At the r²SCAN level, GeS<sub>6</sub>Si<sub>2</sub> (C2/c) shows a distance to the next valence band of 0.35 eV. At the r²SCAN level, NaZn13 (Fm-3c) (remark: metallic, and in good metals electrons carry most of the heat) shows a bulk over shear modulus of 1.39, a longitudinal sound speed of 4.86 km/s, a transverse sound speed of 2.94 km/s, a mean sound speed of 3.25 km/s, a Debye temperature of 387 K and a minimum lattice thermal conductivity of 0.95 W/(m K). At the r²SCAN level, YRh2P (Cmcm) shows an elastic constant (C11) of 228 GPa, an elastic constant (C12) of 108 GPa, an elastic constant (C13) of 127 GPa, an elastic constant (C22) of 284 GPa, an elastic constant (C23) of 138 GPa and an elastic constant (C33) of 245 GPa. According to r²SCAN+rVV10, Bi<sub>4</sub>La<sub>5</sub>Te (Immm) has a width of hyperbolic range of 0.00 eV and a mean interband ε2 from 800 to 2500 nm of 2.7. At the r²SCAN level, As<sub>2</sub>BaCaPt<sub>2</sub> (P-3m1) shows a quadrupole coupling size (Ca) of 0.581 MHz, a highest NQR line (Ca) of 0.125 MHz, a field gradient Vzz (As) of -8.38 ×10²¹ V/m², a field gradient's asymmetry (As) of 0.00, a quadrupole coupling size (As) of 63.0 MHz and a highest NQR line (As) of 31.5 MHz. According to r²SCAN, Hf<sub>3</sub>P<sub>4</sub>Ru<sub>4</sub> (Immm) has a reflectance (450 nm) of 46 %, a reflectance (550 nm) of 48 %, a reflectance (633 nm) of 50 % and a reflectance (650 nm) of 50 %. According to r²SCAN, AcNiZn (P-6m2) has a mean Bader charge (Ac) of 1.49 e, a mean Bader charge (Ni) of -0.94 e and a mean Bader charge (Zn) of -0.55 e. According to r²SCAN shifted to the HSE06 gap, La2MnN3 (Immm) has a refractive index at 589 nm (along a) of 2.86, a refractive index at 589 nm (along b) of 3.26 and a refractive index at 589 nm (along c) of 2.65. At the r²SCAN+rVV10 level, LaYC (Pmmn) shows an electrons per atom (filled shells, La 5d) of 2.1, a band centre from the Fermi level (filled shells, La 5d) of -1.52 eV, an electrons per atom (filled shells, La 4f) of 0.2, a band centre from the Fermi level (filled shells, La 4f) of -1.45 eV, an electrons per atom (filled shells, Y 4d) of 1.8 and an electrons per atom (filled shells, C 2p) of 3.3. According to r²SCAN, CoInPtZr (F-43m) has a shear modulus of 63.1 GPa, a Young's modulus of 167 GPa, a Poisson ratio of 0.33, a density of 11.2 g/cm³, a hydrostatic bulk modulus of 161 GPa and a universal anisotropy index of 1.4. At the r²SCAN+U+rVV10 level, KMnAsCl6 (P312) shows a net moment of 0.0 μB per atom. At the r²SCAN+U level, Zn3CoO4 (Pmn21) shows a mean spins with what they induce (Co) of 3 μB. According to r²SCAN, Ga<sub>3</sub>PtZr<sub>3</sub> (C2/m) has an electrons per atom (filled shells, Ga 4p) of 2.4 and a band centre from the Fermi level (filled shells, Ga 4p) of -2.68 eV. According to r²SCAN, Cr<sub>3</sub>Mo (Fm-3m) has a nearest neighbours (Cr–Cr) of 2.60 Å and a nearest neighbours (Mo–Cr) of 2.60 Å. According to r²SCAN, La<sub>2</sub>Na<sub>3</sub>S<sub>6</sub>Ti (C2/m) has a net moment of 0.0 μB per atom. According to HSE, Cl<sub>3</sub>PrSm (C2/m) (remark: 4f levels left out) has a calculated band gap of 1.1 eV. At the r²SCAN + SOC level, Ba<sub>2</sub>Br<sub>8</sub>CsY (P2/m) shows a valence spin splitting of 0.00 meV, a valence spin splitting coefficient α of 0.00 eV Å, a conduction spin splitting of 0.00 meV and a conduction spin splitting coefficient α of 0.00 eV Å. According to r²SCAN+rVV10, LaPd<sub>2</sub>Sb<sub>2</sub>Sr (P-3m1) has a colour CIELAB (L*) of 70, a colour CIELAB (a*) of -3, a colour CIELAB (b*) of 8 and a colour CIELAB (C*) of 9. At the r²SCAN level, Ca<sub>2</sub>Ga<sub>6</sub>Pd (P-3m1) shows an electrons per atom (filled shells, Pd 4d) of 9.3, a band centre from the Fermi level (filled shells, Pd 4d) of -3.52 eV, an electrons per atom (filled shells, Ga 4s) of 1.2, a band centre from the Fermi level (filled shells, Ga 4s) of -6.18 eV, an electrons per atom (filled shells, Ga 4p) of 2.3 and a band centre from the Fermi level (filled shells, Ga 4p) of -3.27 eV. At the r²SCAN level, AlIrMgNi (F-43m) shows a mean interband ε2 from 800 to 2500 nm of 37. At the r²SCAN+rVV10 level, Br<sub>6</sub>CsNaSn (P312) shows a nearest neighbours (Sn–Br) of 2.63 Å, a nearest neighbours (Na–Br) of 2.91 Å and a nearest neighbours (Cs–Br) of 3.56 Å. At the r²SCAN level, Bi<sub>3</sub>Cl<sub>2</sub>O<sub>4</sub>Rb (Amm2) shows a hole mass (along b) of 1.8 m_e, a hole mass (along c) of 6.3 m_e and a hole mass (along a) of 7.5 m_e. According to r²SCAN+rVV10 shifted to the HSE06 gap, CuC<sub>8</sub>H<sub>16</sub>S<sub>4</sub>Br (I4) has a refractive index at long wavelengths of 1.84, an electronic permittivity of 3.38, a refractive index at 589 nm of 1.87, a birefringence at long wavelengths of 0.014, a birefringence at 589 nm of 0.016 and a Abbe number of 36. At the HSE level, Cl<sub>6</sub>CrCsSr (P312) shows a calculated least direct gap of 4.34 eV. According to r²SCAN+rVV10, CaLaTeSe (R3m) has a wavelength (dip in reflectance) of 600 nm and a reflectance (dip in reflectance) of 13 %. According to r²SCAN, MgO<sub>9</sub>V<sub>3</sub> (C2/c) has a magnetisation of 0.056 T. According to r²SCAN, Nb2WMn (P4/mmm) has a field gradient Vzz (Nb) of -0.13 ×10²¹ V/m², a field gradient's asymmetry (Nb) of 0.00, a quadrupole coupling size (Nb) of 1.04 MHz, a highest NQR line (Nb) of 0.174 MHz, a field gradient Vzz (W) of 9.58 ×10²¹ V/m² and a field gradient's asymmetry (W) of 0.00. According to r²SCAN, Ce<sub>3</sub>Ni<sub>6</sub>Si<sub>2</sub> (Im-3m) has an interband ε2 (0.5 eV) of 81, an interband ε2 (0.75 eV) of 66, an interband ε2 (1 eV) of 41, an interband ε2 (1.25 eV) of 30, an interband ε2 (1.5 eV) of 33 and an interband ε2 (2 eV) of 25. According to r²SCAN, InPt<sub>2</sub>Ti<sub>2</sub> (P4<sub>2</sub>/mnm) has an elastic constant (C11) of 244 GPa, an elastic constant (C12) of 138 GPa, an elastic constant (C13) of 138 GPa, an elastic constant (C33) of 232 GPa, an elastic constant (C44) of 50.1 GPa and an elastic constant (C66) of 74.3 GPa. At the HSE level, DyH<sub>2</sub>O<sub>4</sub>Tm (Pm) (remark: 4f levels left out) shows a calculated band gap of 5.7 eV. At the r²SCAN level, LaCo2SnN (Cmcm) shows a net moment of 0.0 μB per atom. At the r²SCAN+rVV10 level, Cs2LiGdAt6 (Fm-3m) shows a distance to the next valence band of its spin of 0.00 eV.